First-principles data

Task: estimate the r2SCAN+rVV10 result for the reaction O-H* + HfCp(NMe2)3 → O-Hf(C5H5)(NMe2)2* + HNMe2 (HfCp(NMe2)3 = (cyclopentadienyl)tris(dimethylamido)hafnium) at a full inhibitor layer of butyl(dimethylamino)dimethylsilane (bound by SiMe2(nBu)(NMe2) + H* → SiC6H15* + C2H7N; 2.1 per nm²) on amorphous SiO2 with 4.1 OH per nm² (1.45 nm² cell) (remark: an unconfirmed saddle; one patch of a glass that a learned potential made; the slab has a lower form).
Answer: q_B(reacting O, TS) from Bader charge analysis -1.54 e, q_B(reacting H, TS) from Bader charge analysis 0.57 e, q_B(reacting Hf, TS) from Bader charge analysis 2.35 e and q_B(reacting N, TS) from Bader charge analysis -1.23 e

Q: What does r2SCAN+rVV10 give for the reaction O-H* + O-Hf(NMe2)3* → (O)2Hf(NMe2)2* + HNMe2 (later ligand exchange; following O-H* + Hf(NMe2)4 → O-Hf(NMe2)3* + HNMe2; the grafted Hf is bonded to two O and one OH of the surface) on hydroxylated monoclinic HfO2(001), with 7.6 bridging OH per nm² (1.06 nm² cell)?
A: The net charge of the reacting O atom from Bader analysis of the transition state is -1.35 e, the net charge of the reacting H atom from Bader analysis of the transition state is 0.59 e and the net charge of the reacting N atom from Bader analysis of the transition state is -1.25 e.

Q: What does r2SCAN+rVV10 give for the ligand transfer O* + NbF5 → O-NbF4* + F*, which hands F to a top Al atom (originally bonded to 3 O) on bare alpha-Al2O3(0001) (cell area 1.37 nm²)?
A: The Bader charge of the reacting O atom in the activated complex is -1.45 e, the Bader charge of the reacting Al atom in the activated complex is 2.59 e, the Bader charge of the reacting Nb atom in the activated complex is 2.99 e and the Bader charge of the reacting F atom in the activated complex is -0.86 e.